Calculated properties

With HSE06 on r2SCAN geometries, we obtain for an O atom (bonded to 2 In and 1 Zn; 3.67 Å from the defect) at an O vacancy holding one H (charge -1; as H on metal; the missing O was bonded to 1 In, 1 Ga and 1 Zn; nearest metals Ga at 1.4 Å, In at 1.7 Å, Zn at 2.2 Å, Zn at 3.3 Å and In at 3.5 Å) in amorphous InGaZnO4 (remark: such values missed their lab check; a learned potential made the glass; metals trap two of the electrons, and in HSE06 such forms are almost never as stable as charge +1) a C_Q(¹⁷O) of 4.82 MHz.